Computed values

When a fluorine atom occupying a nitrogen lattice site (site 2 of 6) in Ti₄ZrHfN₆ (P3m1) (1 in 24) is calculated with r2SCAN, the D(E) averaged from about 0.4 eV below to about 0.4 eV above EF is 0.399 states/eV per atom.